compound & case & theory & remark & quadrupole coupling C_Q of ¹⁷O [MHz] & field-gradient asymmetry η \\
\hline
InGaZnO$_4$ (amorphous, low density, 4.75 g/cm³) & O atom (neighbours In at 2.09 Å (which has 5 O), In at 2.12 Å (5 O), In at 2.15 Å (4 O); 2.46 Å from the defect) at an O vacancy (charge 0; the missing O was bonded to 3 In; nearest metals In at 1.7 Å, In at 1.9 Å, In at 2.0 Å, Zn at 3.1 Å and Zn at 3.4 Å) & HSE06 on r2SCAN geometries & such values missed their lab check; a learned potential made the glass & 3.87 & 0.67 \\